Calculated properties

We ran PBE on the Sc5GaN6 (100) surface (space group C2/m) (20.3 Å thin film) and found that its average distance from each atom to its closest neighbor is 2.202 Å, its film thickness measured between the outermost atomic centers is 17.93 Å and its shortest interatomic distance is 2.162 Å.

We ran r2SCAN+D4 on Cd9ZnHg2S12 (space group Cm) and found that its calculated Eg is 1.27 eV.

We ran PBE+D3(BJ) on a neutral vacancy on the Nb sublattice (V_Nb) (next to 4 S and 2 Se) in NbSSe (space group Pm) (36-site supercell, all Δμ = 0 relative to the elemental phases) (remark: doubtful: it relaxed to a cell whose proportions differ from the given one's by over 8%) and found that its formation energy is 5.11 eV.

We ran PBEsol on the (110) surface of RuIrZnSn (space group P4mm) (6.6 Å film) and found that its average distance from each atom to its closest neighbor is 2.610 Å, its film thickness measured between the outermost atomic centers is 4.889 Å and its shortest interatomic distance is 2.515 Å.

When the Ca2NCl (11-20) surface (space group R-3m) (5.4 Å thin film) is calculated with PBE, the electron affinity (EA) is 1.34 eV.

We ran HSE06@PBE on the SnGeO4 (001) surface (space group P21/c) (7.4 Å thin film) and found that its valence band maximum below the vacuum level is 8.66 eV.

We ran PBE on the Zn5SSe2Te2 (11-20) surface (space group R3m) (4.1 Å thin film) and found that its electron affinity (EA) is 3.26 eV.

We ran GFN1-xTB (tight binding) on In4As3Sb (space group P-43m) and found that its atomic volume is 29.7 Å³ per atom.

We ran PBE+D3(BJ) on an ultrathin sheet of HfSn2SSe5 (space group Cm) (2-layer) and found that its cleavage energy is 0.36 J/m².

We ran r²SCAN on Al3InPAs2Sb (space group Amm2) and found that its mass per unit volume is 5.134 g/cm3, its average distance from each atom to its closest neighbor is 2.613 Å, its length of lattice vector a is 3.780 Å, its cell parameter along the b axis is 10.80 Å, its unit-cell edge length c is 7.898 Å and its average bond length from In to its 6 closest atoms is 2.824 Å.

We ran r²SCAN on an ultrathin sheet of Tl2O (space group R-3m) (2-layer) and found that its effective mass of electrons is 0.16 mₑ.

When ZrGa3 (space group I4/mmm) is calculated with r²SCAN, the DOS near EF (about ±0.4 eV) is 0.271 states/eV per atom.